First-principles data

Compound, Space group, Theory, (ρλ)_max (worst transport axis) [×10⁻¹⁶ Ω m²]
Pd4In3Al, R3, r2SCAN meta-GGA, 15.1
ordered La3PTe0.5Se1.5, "C2/m, no. 12", r2SCAN+rVV10, 35.5
YbMgGe, "Pnma, no. 62", r2SCAN meta-GGA, 67.0
Pd5Ag5Au2, C2/m, r2SCAN meta-GGA, 16.2